Computed values

| Formula | Case | Theory | Remark | Relative energy of OH beside two trapped electrons with respect to the hydride (q = -1) [eV] |
|---|---|---|---|---|
| H_i in amorphous In2O3 | mean over sites | HSE06 (relaxed in HSE06) | a learned potential made the glass; not checked against measurements; some of its traps are shallow in r2SCAN, and may ionise in a larger cell | -0.70 |